Within CCSD(T)//ωB97X-D3(BJ), the reaction SiHFBrI(g) + e⁻ → SiHFBr⁻(g) + I(g) (remark: not checked against measurements) is found to have a thermochemical threshold E$_{th}$(0 K) of 0.97 eV.
Within ωB97M-V//ωB97X-D3(BJ), the gas-phase ion-pair formation e⁻ + SiCl3(OiPr) → SiCl3⁻ + OiPr⁺ (rearranged) + e⁻ (remark: not checked against measurements) is found to have a thermochemical threshold E$_{th}$(0 K) of 7.68 eV.
Within CCSD(T)//ωB97X-D3(BJ), the gas-phase electron-impact dissociative ionization GaF + e⁻ → F⁺ + Ga + 2e⁻ (remark: not checked against measurements) is found to have a thermochemical threshold E$_{th}$(0 K) of 23.32 eV.
the gas-phase dissociative ionization e⁻ + BMe2(OH) → BMe(OH)⁺ + CH3 + 2 e⁻ was studied in ωB97M-V//ωB97X-D3(BJ) (remark: not checked against measurements), where its thermochemical threshold E$_{th}$(0 K) equals 10.50 eV.